First-principles data

At the DFT-PBEsol level, a neutral Ge-on-C antisite defect (site 1 of 4) in C4 Ge7 Si1 (#156) (vs. pure elements, 36 atoms/cell) shows a ΔEf of -0.63 eV. At the optPBE-vdW level, a neutral Ba vacancy defect in Ba1 Cu1 (#166) (supercell size: 28 atoms, chemical potential limit: Ba-rich) (remark: doubtful: it includes the strain energy of another functional's geometry) shows a ΔEf of 1.84 eV. At the DFT-r2SCAN level, a neutral Ir vacancy defect (site 2 of 5) in Cr1 Ir5 (#38) (supercell size: 36 atoms, chemical potential limit: Cr-rich) shows a ΔEf of 1.64 eV. At the DFT-r2SCAN level, a neutral Fe vacancy in GdFe2B2 (I4/mmm) (25-atom cell, from the pure elements) (remark: doubtful: it includes the strain energy of another functional's geometry) shows a ΔEf of 2.59 eV. According to DFT-r2SCAN, neutral N at an interstitial site in Al1 In3 Pd4 (#146) (vs. pure elements, 32 atoms/cell) (remark: doubtful) has a ΔEf of 2.21 eV. At the MACE-MPA-0+D3(BJ) (machine-learned potential) level, a neutral Ca vacancy in CaLa2Se4 (P2/m) (28-atom cell, from the pure elements) shows a ΔEf of 4.84 eV. At the SOGGA11 level, neutral H at an interstitial site in Cr1 Hf2 N3 (#71) (vs. pure elements, 30 atoms/cell) (remark: doubtful: it includes the strain energy of another functional's geometry) shows a ΔEf of 2.47 eV. According to PET-OMat-S (machine-learned potential), a neutral In vacancy defect in In1 Ti2 W1 (#123) (vs. pure elements, 32 atoms/cell) has a ΔEf of 2.20 eV.